According to DD-RSH-CAM, Mg2NH (space group R-3m, No. 166) has a calculated band gap of 2.76 eV.